DFT results

Q: What does DFT-r2SCAN give for a Ti atom (bonded to 1 O at 2.03 Å, 1 H at 2.06 Å, 1 C at 2.13 Å and 3 Al at 2.71 to 3.05 Å; bonded to the added H; in the electrode's outer plane) at interstitial H (1.8 Å into the monoclinic HfO2(001) from the electrode's outer plane) in a stack of Ti3AlC(001)/monoclinic HfO2(001)/Ti3AlC(001) (remark: one small model of the interface; the stack's own moments are left out)?
A: The topological (Bader) charge of Ti in the ground state is 1.26 e.

Q: What does HSE06 on r2SCAN geometries give for an O atom (bonded to 2 In and 1 Ga; 2.93 Å from the defect) at an O vacancy holding one H (charge -1; as H on metal; the missing O was bonded to 4 In; nearest metals In at 1.9 Å, In at 2.1 Å, In at 2.4 Å, In at 2.9 Å and Ga at 3.5 Å) in amorphous In-Ga-Zn-O (In:Ga:Zn = 3:2:1) (remark: such values missed their lab check; a learned potential made the glass; it may ionize in a larger cell; metals trap two of the electrons, and in HSE06 such forms are almost never as stable as charge +1)?
A: The ¹⁷O quadrupolar coupling constant C_Q is 5.63 MHz.

Task: estimate the r2SCAN+rVV10 result for the band of the rock of CH3 bonded to Al (the lower in wavenumber of 2 such; 2 modes per cell) at the reacting site before the step O-H* + O-AlMe2* → (O)2AlMe* + CH4 (earlier: AlMe3 monomer binds at O-H and loses Me as CH4) on OH-terminated amorphous InGaZnO4 (6.9 OH nm⁻²) (cell area 1.2 nm²) (remark: such values missed their lab check in r2SCAN+rVV10; one small patch, and a learned potential made the glass; noisy force constants).
Answer: intensity-weighted harmonic frequency ΣI_iω_i/ΣI_i 600 cm-1

Task: estimate the PBEsol on r2SCAN geometries result for gallium impurity atoms dissolved in NbN [#187] (chemical-potential range limited by precipitation of the pure elements or by vacancies forming spontaneously, without other compounds as competing phases) (remark: the same calculation in r2SCAN missed its lab check).
Answer: equilibrium activation energy Q for diffusion via Nb vacancies in the Nb-rich limit, measured from its lowest-energy site 6.08 eV, equilibrium activation energy for diffusion by the N vacancy mechanism, relative to its most stable site (Nb-rich limit) 5.63 eV, equilibrium activation energy for diffusion by the Nb vacancy mechanism, relative to its most stable site (N-rich limit) 3.42 eV and equilibrium activation energy Q for diffusion via N vacancies in the N-rich limit, measured from its lowest-energy site 13.61 eV

Task: estimate the LAK on r2SCAN geometries result for a Ga atom (neighbours O at 1.85, 1.86, 1.88 and 1.88 Å; nearest metal Ga at 3.13 Å; 4.32 Å from the defect) at an O vacancy holding one H (charge 0; as H on metal; the missing O was bonded to 2 Ga and 2 Zn; nearest metals Zn at 1.9 Å, Ga at 2.0 Å, Zn at 2.4 Å, Ga at 2.4 Å and Zn at 3.4 Å) in gallium zinc oxide (amorphous, 2 Ga per 1 Zn) (remark: a learned potential made the glass; it may ionize in a larger cell; this form is never the stable one in HSE06).
Answer: s-projected atomic spin population (PAW sphere) 0.007 electrons, α minus β p-electron population in the atom's PAW sphere 0.003 electrons and d spin density integrated over the atom's PAW sphere 0.001 electrons

Task: estimate the DFT-HSE06 result for substitutional manganese on the silicon site (MnSi) in HfSiO4 [#141] (remark: less sure for a partly filled d or f shell; the host's gap may be too narrow; this method missed its lab check).
Answer: (0/+1) charge transition level above the VBM 1.75 eV, (0/+1) charge transition level below the CBM 5.49 eV, (-1/0) charge transition level above the VBM 3.05 eV, (-1/0) charge transition level below the CBM 4.20 eV, (-2/-1) charge transition level above the VBM 4.61 eV and (-2/-1) charge transition level below the CBM 2.63 eV

Q: What does rev-vdW-DF2 give for Ru(EtCp)2 adsorbed on Ru(0001) precovered with 3.8 CO per nm² (surface cell area 1.59 nm²) (remark: this method missed its lab check on clean surfaces)?
A: The chemisorption or physisorption energy (negative if bound) is -1.79 eV and the shift in adsorption energy vs. the clean surface (positive if weaker) is -0.33 eV.

Q: What does r2SCAN+rVV10 give for an interstitial carbon atom (C_i) in 2H-MoSe2?
A: The Q_Bader(C), q = +1 is -1.05 e.